Simulation summary

Compound; Method; Remark; Dissociation enthalpy at 298 K [kJ/mol]; Reaction entropy at 298 K and 1 bar [J/(mol K)]
gas-phase reaction [Mo(OiPr)4]2 → 2 Mo(OiPr)4; PBE0-D3(BJ); "not checked against measurements; a ground state's spin is unsure"; 184.4; 273